First-principles data

Compound & Case & Theory & a-axis length [Å] & c lattice constant [Å] & Crystal density [g/cm3] & Average nearest-neighbor distance ⟨d$_{NN}$⟩ [Å] & ⟨d⟩ from the Si site to its 6 NNs [Å] & experiment \\
\hline
stishovite (SiO$_{2}$) & at 5 GPa & DFT (PBEsol) & 4.166 & 2.674 & 4.298 & 1.762 & 1.774 & SiO2 (stishovite, P42/mnm) at ambient pressure: a = 4.18 Å (296 K, X-ray diffraction), density = 4.287 g/cm³ (X-ray density) \\